Simulation summary

monoclinic hafnium oxide (space group #14), C_O–Sn_Hf, on the O site with 3 Hf neighbours at a mean 2.08 Å, net spin 0 μB at charge +2 and 1 μB at charge +1, in a metastable form at charge +2 by r2SCAN meta-GGA (remark: one charge is never the lowest (negative U)) => total mass-weighted distortion ΔQ (+2/+1) 3.22 amu^½ Å, largest single-atom relaxation between charge states +2 and +1 0.30 Å